Simulation summary

compound & symmetry & system & functional & remark & surface formation energy [J m-2] \\
\hline
SrPt2GaAl & I-4m2 & (100) surface, 10.5 Å film & TM & doubtful: it includes the strain energy of another functional's geometry & 1.30 \\